{"formula": "Sc4RhCu3", "sg": "Pmmm", "xc": "r2SCAN meta-GGA", "modulus of rigidity (G) [GPa]": 41.7, "Young's modulus of elasticity [GPa]": 111, "Poisson's ratio ν": 0.33, "volumetric mass density [g/cm3]": 5.83, "bulk modulus [GPa]": 107, "universal anisotropy index A^U": 0.27}
{"formula": "Mo3B2", "sg": "Immm", "xc": "r2SCAN meta-GGA", "principal component of the electric field gradient at the boron site [×10²¹ V/m²]": 0.38, "(V_xx − V_yy)/V_zz at the B site": 0.05, "size of the B NMR quadrupolar coupling C_Q [MHz]": 0.372, "highest pure quadrupole resonance frequency of boron [MHz]": 0.186}